{"compound": "HoP5", "space_group": "P21/m", "method": "r²SCAN + spin-orbit coupling", "remark": "The undoped crystal's own electrons and holes change the coefficient by 10 μV/K or more up to 10¹⁹ per cm³ at 600 K and up to 10²⁰ at 900 K, and the second set's often at heavier doping and lower temperature too. Those values, of which some even have their sign reversed, hang on the gap, and on giving electrons and holes the same relaxation time. r2SCAN usually makes a gap too narrow. In the DFT code and without spin-orbit coupling, HSE06 gives these bands a gap of 0.67 eV", "intrinsic carrier concentration at 300 K [cm^-3]": 4e+16, "intrinsic carrier concentration at 600 K [cm^-3]": 2.3e+18, "intrinsic carrier concentration at 900 K [cm^-3]": 1.3e+19}
{"compound": "fibrous red phosphorus (P)", "method": "r²SCAN + spin-orbit coupling", "intrinsic carrier concentration at 900 K [cm^-3]": 4.5e+15}
{"compound": "P2TeSe6", "space_group": "R3", "method": "r²SCAN + spin-orbit coupling", "remark": "The undoped crystal's own electrons and holes change the coefficient by 10 μV/K or more up to 10¹⁸ per cm³ at 900 K, and the second set's often at heavier doping and lower temperature too. Those values hang on the gap, and on giving electrons and holes the same relaxation time. r2SCAN usually makes a gap too narrow. HSE06 gives these bands a gap of 1.58 eV", "intrinsic carrier concentration at 600 K [cm^-3]": 1.6e+15, "intrinsic carrier concentration at 900 K [cm^-3]": 2.1e+17}
{"compound": "MgZn2N2", "space_group": "P-3m1", "method": "HSE06 + spin-orbit coupling", "intrinsic carrier concentration at 900 K [cm^-3]": 5e+15}
{"compound": "YAgSi", "space_group": "P-62m", "method": "r²SCAN + spin-orbit coupling", "remark": "The undoped crystal's own electrons and holes change the coefficient by 10 μV/K or more up to 10²⁰ per cm³ at 300 K, up to 10²¹ at 600 K and up to 10²¹ at 900 K, and the second set's often at heavier doping and lower temperature too. Those values, of which some even have their sign reversed, hang on the overlap, and on giving electrons and holes the same relaxation time. r2SCAN can close a real gap. HSE06 gives these bands no gap", "intrinsic carrier concentration at 300 K [cm^-3]": 2.4e+20, "intrinsic carrier concentration at 600 K [cm^-3]": 3.1e+20, "intrinsic carrier concentration at 900 K [cm^-3]": 4.1e+20}
{"compound": "Ta2NiS5", "space_group": "Cmcm", "method": "r²SCAN + spin-orbit coupling", "remark": "The undoped crystal's own electrons and holes change the coefficient by 10 μV/K or more up to 10²⁰ per cm³ at 300 K, up to 10²⁰ at 600 K and up to 10²¹ at 900 K, and the second set's often at heavier doping and lower temperature too. Those values, of which some even have their sign reversed, hang on the gap, and on giving electrons and holes the same relaxation time. r2SCAN usually makes a gap too narrow. HSE06 gives these bands a gap of 0.46 eV", "intrinsic carrier concentration at 300 K [cm^-3]": 7.2e+19, "intrinsic carrier concentration at 600 K [cm^-3]": 1.7e+20, "intrinsic carrier concentration at 900 K [cm^-3]": 2.8e+20}
{"compound": "AgInTe2", "space_group": "I-42d", "method": "r²SCAN + spin-orbit coupling", "remark": "The undoped crystal's own electrons and holes change the coefficient by 10 μV/K or more up to 10¹⁸ per cm³ at 600 K and up to 10¹⁹ at 900 K, and the second set's often at heavier doping and lower temperature too. Those values, of which some even have their sign reversed, hang on the gap, and on giving electrons and holes the same relaxation time. r2SCAN usually makes a gap too narrow. HSE06 gives these bands a gap of 0.79 eV", "intrinsic carrier concentration at 300 K [cm^-3]": 6.5e+14, "intrinsic carrier concentration at 600 K [cm^-3]": 1.3e+17, "intrinsic carrier concentration at 900 K [cm^-3]": 1e+18}
{"compound": "wurtzite InAs", "space_group": "P63mc", "method": "HSE06 + spin-orbit coupling", "intrinsic carrier concentration at 300 K [cm^-3]": 8.5e+14, "intrinsic carrier concentration at 600 K [cm^-3]": 1e+17, "intrinsic carrier concentration at 900 K [cm^-3]": 7.1e+17}
{"compound": "Cu2ZnSiTe2Se2", "space_group": "Fmm2", "method": "HSE06 + spin-orbit coupling", "intrinsic carrier concentration at 600 K [cm^-3]": 4.7e+15, "intrinsic carrier concentration at 900 K [cm^-3]": 1.8e+17}
{"compound": "HgCdTeSe", "space_group": "R3m", "method": "r²SCAN + spin-orbit coupling", "remark": "The undoped crystal's own electrons and holes change the coefficient by 10 μV/K or more up to 10¹⁹ per cm³ at 300 K, up to 10¹⁹ at 600 K and up to 10²⁰ at 900 K, and the second set's often at heavier doping and lower temperature too. Those values, of which some even have their sign reversed, hang on the overlap, and on giving electrons and holes the same relaxation time. r2SCAN can close a real gap. HSE06 gives these bands a gap of 0.10 eV", "intrinsic carrier concentration at 300 K [cm^-3]": 1.2e+18, "intrinsic carrier concentration at 600 K [cm^-3]": 4.6e+18, "intrinsic carrier concentration at 900 K [cm^-3]": 1e+19}
{"compound": "SiAsS3", "space_group": "C2/m", "method": "r²SCAN + spin-orbit coupling", "intrinsic carrier concentration at 900 K [cm^-3]": 2.6e+15}
{"compound": "ZrNiGe", "space_group": "Pnma", "method": "r²SCAN + spin-orbit coupling", "remark": "The undoped crystal's own electrons and holes change the coefficient by 10 μV/K or more up to 10²¹ per cm³ at 300 K, up to 10²¹ at 600 K and up to 10²¹ at 900 K, and the second set's often at heavier doping and lower temperature too. Those values, of which some even have their sign reversed, hang on the overlap, and on giving electrons and holes the same relaxation time. HSE06 gives these bands no gap", "intrinsic carrier concentration at 300 K [cm^-3]": 2.7e+20, "intrinsic carrier concentration at 600 K [cm^-3]": 4.9e+20, "intrinsic carrier concentration at 900 K [cm^-3]": 8.6e+20}
{"compound": "SnTe", "space_group": "Pnma", "method": "r²SCAN + spin-orbit coupling", "remark": "The undoped crystal's own electrons and holes change the coefficient by 10 μV/K or more up to 10¹⁸ per cm³ at 300 K, up to 10¹⁹ at 600 K and up to 10²⁰ at 900 K, and the second set's often at heavier doping and lower temperature too. Those values, of which some even have their sign reversed, hang on the gap, and on giving electrons and holes the same relaxation time. r2SCAN usually makes a gap too narrow. HSE06 gives these bands a gap of 0.37 eV", "intrinsic carrier concentration at 300 K [cm^-3]": 1.5e+17, "intrinsic carrier concentration at 600 K [cm^-3]": 3.4e+18, "intrinsic carrier concentration at 900 K [cm^-3]": 1.3e+19}
{"compound": "KSnSb", "space_group": "P63mc", "method": "HSE06 + spin-orbit coupling", "intrinsic carrier concentration at 300 K [cm^-3]": 4.5e+13, "intrinsic carrier concentration at 600 K [cm^-3]": 7e+16, "intrinsic carrier concentration at 900 K [cm^-3]": 1.1e+18}
{"compound": "AsS2", "space_group": "P21", "method": "r²SCAN + spin-orbit coupling", "intrinsic carrier concentration at 900 K [cm^-3]": 1.9e+16}
{"compound": "CuHg2AlSe4", "space_group": "I-4", "method": "HSE06 + spin-orbit coupling", "intrinsic carrier concentration at 600 K [cm^-3]": 5.1e+15, "intrinsic carrier concentration at 900 K [cm^-3]": 1.5e+17}
{"compound": "Y2Se3", "space_group": "Fddd", "method": "r²SCAN + spin-orbit coupling", "intrinsic carrier concentration at 900 K [cm^-3]": 7.3e+15}
{"compound": "InAlSb2", "space_group": "R3m", "method": "r²SCAN + spin-orbit coupling", "remark": "The undoped crystal's own electrons and holes change the coefficient by 10 μV/K or more up to 10¹⁸ per cm³ at 900 K, and the second set's often at heavier doping and lower temperature too. Those values hang on the gap, and on giving electrons and holes the same relaxation time. r2SCAN usually makes a gap too narrow. HSE06 gives these bands a gap of 0.91 eV", "intrinsic carrier concentration at 600 K [cm^-3]": 1.3e+16, "intrinsic carrier concentration at 900 K [cm^-3]": 3.5e+17}
{"compound": "Zn2SnTe4", "space_group": "P-42m", "method": "r²SCAN + spin-orbit coupling", "remark": "The undoped crystal's own electrons and holes change the coefficient by 10 μV/K or more up to 10¹⁹ per cm³ at 300 K, up to 10²⁰ at 600 K and up to 10²⁰ at 900 K, and the second set's often at heavier doping and lower temperature too. Those values, of which some even have their sign reversed, hang on the gap, and on giving electrons and holes the same relaxation time. r2SCAN usually makes a gap too narrow. HSE06 gives these bands a gap of 0.19 eV", "intrinsic carrier concentration at 300 K [cm^-3]": 3.1e+18, "intrinsic carrier concentration at 600 K [cm^-3]": 1.5e+19, "intrinsic carrier concentration at 900 K [cm^-3]": 3.5e+19}
{"compound": "Sc2Mo3Si4", "space_group": "Pnma", "method": "HSE06 + spin-orbit coupling", "intrinsic carrier concentration at 300 K [cm^-3]": 9.1e+19, "intrinsic carrier concentration at 600 K [cm^-3]": 2.7e+20, "intrinsic carrier concentration at 900 K [cm^-3]": 5.2e+20}
{"compound": "2H-WS2", "space_group": "P63/mmc", "method": "r²SCAN + spin-orbit coupling", "remark": "The undoped crystal's own electrons and holes change the coefficient by 10 μV/K or more up to 10¹⁸ per cm³ at 900 K, and the second set's often at heavier doping and lower temperature too. Those values hang on the gap, and on giving electrons and holes the same relaxation time. r2SCAN usually makes a gap too narrow. HSE06 gives these bands a gap of 1.60 eV", "intrinsic carrier concentration at 600 K [cm^-3]": 1.3e+15, "intrinsic carrier concentration at 900 K [cm^-3]": 1.1e+17}
{"compound": "Zr3Al4C6", "space_group": "R-3m", "method": "r²SCAN + spin-orbit coupling", "remark": "The undoped crystal's own electrons and holes change the coefficient by 10 μV/K or more up to 10²¹ per cm³ at 300 K, up to 10²¹ at 600 K and up to 10²¹ at 900 K, and the second set's often at heavier doping and lower temperature too. Those values hang on the overlap, and on giving electrons and holes the same relaxation time. r2SCAN can close a real gap. HSE06 gives these bands no gap", "intrinsic carrier concentration at 300 K [cm^-3]": 1.5e+21, "intrinsic carrier concentration at 600 K [cm^-3]": 1.5e+21, "intrinsic carrier concentration at 900 K [cm^-3]": 1.5e+21}
{"compound": "LiSr2Ge3", "space_group": "Fmmm", "method": "r²SCAN + spin-orbit coupling", "remark": "The undoped crystal's own electrons and holes change the coefficient by 10 μV/K or more up to 10²⁰ per cm³ at 300 K, up to 10²¹ at 600 K and up to 10²¹ at 900 K, and the second set's often at heavier doping and lower temperature too. Those values, of which some even have their sign reversed, hang on the overlap, and on giving electrons and holes the same relaxation time. r2SCAN can close a real gap. HSE06 gives these bands no gap", "intrinsic carrier concentration at 300 K [cm^-3]": 4.5e+20, "intrinsic carrier concentration at 600 K [cm^-3]": 4.9e+20, "intrinsic carrier concentration at 900 K [cm^-3]": 5.6e+20}
{"compound": "Hg2Cd2ZnTe5", "space_group": "I-4m2", "method": "HSE06 + spin-orbit coupling", "intrinsic carrier concentration at 300 K [cm^-3]": 1.5e+13, "intrinsic carrier concentration at 600 K [cm^-3]": 1.8e+16, "intrinsic carrier concentration at 900 K [cm^-3]": 2.7e+17}
{"compound": "InGeTe3", "space_group": "R-3", "method": "r²SCAN + spin-orbit coupling", "remark": "The undoped crystal's own electrons and holes change the coefficient by 10 μV/K or more up to 10¹⁹ per cm³ at 900 K, and the second set's often at heavier doping and lower temperature too. Those values hang on the gap, and on giving electrons and holes the same relaxation time. r2SCAN usually makes a gap too narrow. HSE06 gives these bands a gap of 0.95 eV", "intrinsic carrier concentration at 600 K [cm^-3]": 5.2e+16, "intrinsic carrier concentration at 900 K [cm^-3]": 1.6e+18}
{"compound": "BiInTe3", "space_group": "P21/m", "method": "r²SCAN + spin-orbit coupling", "remark": "The undoped crystal's own electrons and holes change the coefficient by 10 μV/K or more up to 10¹⁹ per cm³ at 300 K, up to 10²⁰ at 600 K and up to 10²⁰ at 900 K, and the second set's often at heavier doping and lower temperature too. Those values, of which some even have their sign reversed, hang on the gap, and on giving electrons and holes the same relaxation time. r2SCAN usually makes a gap too narrow. HSE06 gives these bands a gap of 0.24 eV", "intrinsic carrier concentration at 300 K [cm^-3]": 1.7e+18, "intrinsic carrier concentration at 600 K [cm^-3]": 1.7e+19, "intrinsic carrier concentration at 900 K [cm^-3]": 4.7e+19}
{"compound": "Ho3AlC", "space_group": "Pm-3m", "method": "HSE06", "intrinsic carrier concentration at 300 K [cm^-3]": 1e+20, "intrinsic carrier concentration at 600 K [cm^-3]": 1.5e+20, "intrinsic carrier concentration at 900 K [cm^-3]": 2.3e+20}
{"compound": "Sc2Se3", "space_group": "Fddd", "method": "HSE06 + spin-orbit coupling", "intrinsic carrier concentration at 600 K [cm^-3]": 2e+14, "intrinsic carrier concentration at 900 K [cm^-3]": 2.7e+16}
{"compound": "antiperovskite Dy3AlC", "method": "HSE06", "intrinsic carrier concentration at 300 K [cm^-3]": 9.2e+19, "intrinsic carrier concentration at 600 K [cm^-3]": 1.4e+20, "intrinsic carrier concentration at 900 K [cm^-3]": 2.3e+20}
{"compound": "ScRuP", "space_group": "P-62m", "method": "r²SCAN + spin-orbit coupling", "remark": "The undoped crystal's own electrons and holes change the coefficient by 10 μV/K or more up to 10²¹ per cm³ at 300 K, up to 10²¹ at 600 K and up to 10²¹ at 900 K, and the second set's often at heavier doping and lower temperature too. Those values, of which some even have their sign reversed, hang on the overlap, and on giving electrons and holes the same relaxation time. r2SCAN can close a real gap. HSE06 gives these bands no gap", "intrinsic carrier concentration at 300 K [cm^-3]": 6.8e+21, "intrinsic carrier concentration at 600 K [cm^-3]": 6.8e+21, "intrinsic carrier concentration at 900 K [cm^-3]": 6.8e+21}
{"compound": "Cd2TeS", "space_group": "P-4m2", "method": "HSE06 + spin-orbit coupling", "intrinsic carrier concentration at 600 K [cm^-3]": 1.5e+14, "intrinsic carrier concentration at 900 K [cm^-3]": 1.4e+16}
{"compound": "CoSc7Cl12", "space_group": "R-3", "method": "HSE06 + spin-orbit coupling", "remark": "The electrons are so heavy that they may hop rather than move in bands, which the calculation assumes", "intrinsic carrier concentration at 600 K [cm^-3]": 4.1e+18, "intrinsic carrier concentration at 900 K [cm^-3]": 5.1e+19}